M06-SX gives CH4N2O in P21212 (P = 0.5 GPa) a calculated E_g (direct) of 7.623 eV and a harmonic average of the effective mass of holes over crystal directions of 3.456 m_0.

LDA predicts that Cd2As2O7 in P-1 has a calculated E_g (direct) of 1.998 eV.

LDA gives PbF4 in C2/c a calculated E_g (direct) of 0.933 eV.

LDA predicts that Hg3Zn2S5 in R3m (remark: doubtful: the gap is so narrow that the bands may be crossed or inverted) has a calculated E_g (direct) of 0.027 eV.